First-principles data

CaH2O2, free-standing 2D crystal, same cell size and shape as CdH2O2; MS2; electron affinity χ: 0.91 eV
Mo2SeTe3, free-standing 2D crystal, uniaxially strained in-plane by +1%, normal to a shortest lattice vector; optB88-vdW (remark: doubtful); electron affinity χ: 3.85 eV
InGaSe2, free-standing 2D crystal; PBE+D3(BJ) (remark: doubtful); electron affinity χ: 4.32 eV
InSe, free-standing 2D crystal, uniaxially strained in-plane by +0.8%, normal to a shortest lattice vector; PBEsol; electron affinity χ: 4.37 eV
PtSe2, sheet, +1% biaxial strain in its plane; PBE; electron affinity χ: 4.40 eV
HfS2, sheet; r²SCAN; electron affinity χ: 5.05 eV
Ga6Te3SeS2, sheet; LDA (remark: doubtful); electron affinity χ: 4.22 eV
BAs, sheet; PBEsol; electron affinity χ: 4.22 eV